At the r2SCAN ΔSCF on r2SCAN+rVV10 geometries level, an O atom (bonded to C, and to Ru of the surface; one of 3 alike) of intact adsorbed Cr(CO)6 on Ru(0001) slab with an ordered (2×2) overlayer of O adatoms in threefold hcp positions (¼ monolayer) (coverage 0.99 × 10¹⁴ cm⁻²) (remark: not checked against measurements; at best metastable, as a reacted form is lower) shows an O 1s binding energy shift relative to O bonded to C in gas-phase Cr(CO)6 (work function of the adsorbate-free surface added) of -3.61 eV, an O 1s BE shift, initial-state part (adsorbate-free surface WF added, reference: O bonded to C in gas-phase Cr(CO)6) of -0.57 eV and an electronic relaxation part of the work-function-corrected oxygen 1s XPS shift vs. O attached to C in Cr(CO)6 vapour (Φ of the adsorbate-free surface added) of -3.04 eV.
According to GGA-PBEsol, the band of the bend of OH bonded to two Ga (mixed with the Ga-O stretch of OH bonded to Ga; the 6th highest in wavenumber of 6 such; 2 modes per cell) on hydroxylated β-Ga2O3(010) surface with 5.8 terminal and 5.8 bridging OH groups per nm² (slab model with a cell area of 1.4 nm²) (remark: such values missed their lab check in r2SCAN+rVV10) has an intensity-weighted mean harmonic frequency of 817 cm-1.